formula & symmetry & system & theory & remark & result \\
\hline
AlN(10-10) with coadsorbed OH and H, one on each first-layer Al and N atom, respectively & - & W atom (in F5W; bonded to 5 F, and to O of the surface) of the adsorbed product of the step O-H* + WF6 → O-WF5* + HF, coverage 1.08 per nm² & HSE06 ΔSCF on r2SCAN+rVV10 geometries & its lab check passed, but had no case like this; the surface is metastable, as it has a lower form; its calibration, in a metal, may not carry over; the product may have lower forms; less sure, as electrons probably drifted into a level that the hole pulls down; functionals disagree widely; less sure for a transition metal in a compound & core-level W 4f7/2 binding energy (from the vacuum level of the adsorbate-free surface, calibrated to one measured line) 43.22 eV \\
amorphous In-Ga-Zn oxide (In:Ga:Zn = 5:1:3) & - & Ga atom (bonded to 5 O; 3.51 Å from the defect) at an O vacancy with one H 3.8 Å away (charge -1; as H on metal; the missing O was bonded to 1 Ga and 2 Zn; the metals nearest to the vacant site are In at 1.6 Å, In at 1.8 Å, Zn at 1.9 Å, Zn at 3.5 Å and In at 3.6 Å) & DFT-r2SCAN & such values missed their lab check; a learned potential made the glass; it may ionize in a larger cell; metals trap two of the electrons, and in HSE06 such forms are almost never as stable as charge +1 & quadrupole coupling C_Q of ⁷¹Ga -24.3 MHz; field-gradient asymmetry η 0.51 \\
N interstitial located at the Sigma 11 (113)[1-10] symmetric tilt boundary in fluorite NiSi2 & - & one solute atom per 0.72 nm² & RPBE & not checked against measurements; may depend strongly on the coverage; the cut leaves faces that lie above the crystal's plain ones & Rice-Wang change in the work of separation per solute atom (negative if embrittling) (solute at its most stable site on either fracture surface) -0.58 eV \\
sphalerite-type Zn0.67Mg0.33O with S on 8.33% of the anion positions & - & stress-free, one quasi-random Zn32Mg16O44S4 cell & r2SCAN+rVV10 & - & volume per cation site 24.44 Å³ \\
HfZrO4 & Pc & C on O's site next to W on Hf's site, polar orthorhombic phase, Hf and Zr in alternate (001) planes, charge +1, spin 1/2, on the O site with 2 Hf and 1 Zr at a mean 2.11 Å, about C1 symmetry, nucleus: Zr with 6 O at 2.03 to 2.26 Å and 1 C at 2.36 Å, 2.36 Å from the atom with the most spin & PBEsol on HSE06 geometries & hardly checked against measurements for such a metal; this charge is never the stable one; the isotropic part lacks core polarization & axial ⁹¹Zr hyperfine coupling b (A∥ = a + 2b) -0.61 MHz \\
amorphous In-Ga oxide (In:Ga = 1:2) & - & O atom (bonded to 1 In and 2 Ga; 3.52 Å from the defect) at an O vacancy with one H 2.3 Å away (charge -1; as H on metal; the missing O was bonded to 1 In and 3 Ga; the metals nearest to the vacant site are Ga at 1.6 Å, Ga at 1.7 Å, Ga at 2.3 Å, In at 2.7 Å and Ga at 3.3 Å) & LAK on r2SCAN geometries & such values missed their lab check; a learned potential made the glass; metals trap two of the electrons, and in HSE06 such forms are almost never as stable as charge +1 & quadrupole coupling C_Q of ¹⁷O -4.24 MHz \\
α-quartz SiO2 & P3221 & Zr on Si's site next to Zr on Si's site, charge +1, spin 1/2, about C1 symmetry, nucleus: O with 1 Si at 1.62 Å and 1 Zr at 1.93 Å, 2.47 Å from the atom with the most spin & DFT-HSE06 & - & isotropic ¹⁷O hyperfine coupling a -19.3 MHz; axial ¹⁷O hyperfine coupling b (A∥ = a + 2b) -11.6 MHz; quadrupole coupling eQVzz/h of ¹⁷O -2.62 MHz; field-gradient asymmetry η 0.08; net spin on the atom (in its Voronoi cell) 0.064 electrons; net s spin on the atom (in its PAW sphere) 0.003 electrons \\
RhCp(CO)2 adsorbed on Rh(211) precovered with 1.7 (Cp) per nm² & - & 1.78 nm² cell & RPBE//rev-vdW-DF2 & the same calculation in rev-vdW-DF2 missed its lab check on clean surfaces; the layer rearranges into a higher form than its reference, and a lower one may exist; an adsorbate's ring lies on the surface, and has nearly left its metal; the search may have missed a lower arrangement of the layer & adsorption energy (negative if bound) -1.28 eV \\
protonolysis reaction Ta(CH3O)Cl4(g) + CH3OH(g) → Ta(CH3O)2Cl3(g) + HCl(g) & - & - & transition-state theory with Eckart tunneling on PBE0-D3(BJ)//ωB97X-D3(BJ) & the same calculation in ωB97M-V missed its lab check on rates; overstated, as the saddle lies below the reactants & log10 of the rate constant in cm³ molecule⁻¹ s⁻¹ (100 °C, high-pressure limit) -13.6; log10 of the rate constant in cm³ molecule⁻¹ s⁻¹ (200 °C, high-pressure limit) -13.8; log10 of the rate constant in cm³ molecule⁻¹ s⁻¹ (300 °C, high-pressure limit) -13.9; log10 of the rate constant in cm³ molecule⁻¹ s⁻¹ (400 °C, high-pressure limit) -14.0 \\
a-InZnO (In:Zn = 2:1) & - & In atom (bonded to 5 O; to 6 O without the defect; 2.23 Å from the defect) at an O vacancy (charge +2; the missing O was bonded to 3 In; nearest metals In at 1.9 Å, In at 2.2 Å, In at 2.5 Å, In at 3.0 Å and In at 3.2 Å) & HSE06 on r2SCAN geometries & such values missed their lab check, which had only other elements; a learned potential made the glass & quadrupole coupling C_Q of ¹¹⁵In 288 MHz \\
TiO2 & I4_1/amd, no. 141 & anatase structure, in tension along [110], other stresses relaxed & DFT-PBEsol & the same calculation in r2SCAN missed its lab check; in r2SCAN an instability sets in before the peak & ideal tensile strength (first peak of the true stress) 46.8 GPa \\
interstitial B at the coincidence interface of Al-terminated θ-CuAl2(001) with Ti(0001) & - & one solute atom per 1.08 nm², matched at 3:15 surface cells, rotated by 15°, Ti strained by 0.1% and -3.6% & DFT-PBEsol & the same calculation in r2SCAN missed its lab check; an idealized interface, with no sites tried inside the Ti; the partner has distorted; may depend strongly on the coverage; the interface was relaxed in a higher electronic state; a lower, rearranged form isn't counted; the conductor would break within itself first; the fracture surfaces are metastable & Rice-Wang change in the work of separation per solute atom (negative if embrittling) (solute on the CuAl2 fracture surface) 2.41 eV \\
pristine TiN(100) & - & surface Ti atom (bonded to 5 N, and to Cl of the adsorbate; 0.1 Å above the adsorbate-free surface's top heavy atom) beside the adsorbed product of the step ZrCl4 → ZrCl3* + Cl*, coverage 0.86 per nm² & r2SCAN ΔSCF on r2SCAN+rVV10 geometries & its lab check passed, but had no case like this; the product may have lower forms & core-level Ti 2p3/2 binding-energy shift (relative to the substrate's own line) 0.55 eV; initial-state part of the Ti 2p3/2 shift (relative to the substrate's own line) 0.61 eV; final-state (screening) part of the Ti 2p3/2 shift (relative to the substrate's own line) -0.06 eV \\
amorphous In-Ga-Zn-O (In:Ga:Zn = 1:1:4) & - & O atom (bonded to 3 In and 2 Zn; to 2 In and 2 Zn without the defect; 2.57 Å from the defect) at an O vacancy holding one H (charge -1; as H on metal; the missing O was bonded to 1 In and 2 Zn; nearest metals Zn at 1.6 Å, Zn at 1.8 Å, In at 1.8 Å, Zn at 2.8 Å and In at 2.9 Å) & DFT-r2SCAN & such values missed their lab check; a learned potential made the glass; metals trap two of the electrons, and in HSE06 such forms are almost never as stable as charge +1 & quadrupole coupling C_Q of ¹⁷O 1.55 MHz; field-gradient asymmetry η 0.78 \\
surface reaction HCOOH_ads → COOH_ads + H_ads on Ir(211) with 1.8 × 10¹⁴ cm⁻² of preadsorbed CH2CHCH2 & - & 1.09 nm² cell & r2SCAN+rVV10//rev-vdW-DF2 & not checked against measurements & reaction energy (each species adsorbed separately) -1.02 eV \\
Si vacancy near the interface of HfO2/SiO2 on Si0.75Ge0.25(001) pseudomorphically strained to Si & - & 3.1 Å into the Si0.75Ge0.25 from interface 4, the lower (001) face of Si0.75Ge0.25 against SiO2, at a site bonded to 2 Ge + 2 Si, Fermi level at the VBM of Si0.75Ge0.25, against Si & DFT-HSE06 & one site in one model; a nearby site is lower; a lower state of another sort isn't counted; not converged with the cell's size; not checked against measurements & formation energy (charge +1) 3.66 eV \\
glassy Ga2O3 & - & Ga atom (bonded to 5 O; 3.56 Å from the defect) at interstitial H (charge +1; as a hydroxyl; nearest metals Ga at 2.3 Å, Ga at 2.6 Å, Ga at 2.7 Å, Ga at 2.7 Å and Ga at 2.9 Å) & HSE06 on r2SCAN geometries & such values missed their lab check; a learned potential made the glass & quadrupole coupling C_Q of ⁷¹Ga 12.7 MHz \\
nitrogen substituting for carbon with added hydrogen close to the interface of SiO2 with the (0001) and (000-1) faces of 4H-SiC & - & 3.9 Å into the 4H-SiC from interface 1, the Si face, (0001), of 4H-SiC against SiO2 & DFT-HSE06 & one site in one model; the passivant doesn't stay bonded at the defect; not checked against measurements & binding energy (positive if bound) relative to a free H atom (charge 0 before and after) 2.33 eV; binding energy (positive if bound) relative to a free H atom (Fermi level at mid-gap of 4H-SiC) 0.61 eV; binding energy (positive if bound) relative to a free H atom (Fermi level at the CBM of 4H-SiC) 2.18 eV \\
amorphous In-Ga-Zn-O (In:Ga:Zn = 3:2:1) & - & O atom (bonded to 2 In, 1 Ga and 1 Zn; 3.77 Å from the defect) at an O vacancy holding two H (charge +2; as one H on metal and a hydroxyl; the missing O was bonded to 2 In and 1 Ga; nearest metals In at 2.0 Å, In at 2.1 Å, Ga at 2.8 Å, Ga at 3.0 Å and Ga at 3.4 Å) & DFT-r2SCAN & not checked against measurements; a learned potential made the glass; without the cell's charged background, about 0.2 eV higher per unit of positive charge; with the core hole its sign may differ & initial-state O 1s binding-energy shift (relative to its element's mean in the defect-free film) -0.18 eV; initial-state O 1s binding-energy shift (relative to the same atom without the defect) -0.07 eV \\
cubic BN (F-43m) containing 5.3×10²¹ cm⁻³ substitutional O on N sites (6.25% site fraction) & - & periodic array of neutral dopants, at the undoped r2SCAN lattice, no spin-orbit coupling & TASK on r2SCAN geometries & the same calculation in HSE06 missed its lab check; the Fermi level is uncertain & Fermi level above the valence band edge 6.317 eV \\
unmodified (-111) face of monoclinic-phase ZrO2 & - & ligand transfer O* + COCl2 → O-COCl* + Cl*, which hands Cl to a top Zr atom (originally bonded to 6 O), 1.33 nm² cell & r2SCAN+rVV10 & - & Cl-Zr distance at the transition state (a bond that the reaction forms) 3.31 Å; C-O distance at the transition state (a bond that the reaction forms) 2.29 Å; C-Cl distance at the transition state (a bond that the reaction breaks) 1.76 Å; lower bound on the transition state's imaginary frequency 121 cm-1 \\
θ-Al2O3 & C2/m, no. 12 & migration of the Y_{Al}–V_{Al} pair, path: the lowest for long-range travel along one line, charge -3 & DFT-r2SCAN & a rival form or path lies close; not checked against measurements & lowest principal value of the saddle's elastic dipole less the ground state's orientation average (positive if it expands the crystal) -15.2 eV; middle principal value of the saddle's elastic dipole less the ground state's orientation average (positive if it expands the crystal) 9.2 eV; highest principal value of the saddle's elastic dipole less the ground state's orientation average (positive if it expands the crystal) 24.3 eV \\
interstitial Ti in amorphous Cu50Zr50 & - & relaxed from the largest voids, mean over sites & RPBE on r2SCAN geometries & the same calculation in r2SCAN missed its lab check; a learned potential made the glass; single hops understate the barrier to diffusion & barrier of the easiest single hop 0.64 eV \\
MgO & Fm-3m, no. 225 & Mg-site Cu, charge 0, spin 1/2, about D4h symmetry, nucleus: Mg with 6 O at 2.06 to 2.11 Å, 4.22 Å from the atom with the most spin, mean of 4 alike & r2SCAN on HSE06 geometries & the isotropic part lacks core polarization & isotropic ²⁵Mg hyperfine coupling a -0.47 MHz; axial ²⁵Mg hyperfine coupling b (A∥ = a + 2b) -0.14 MHz \\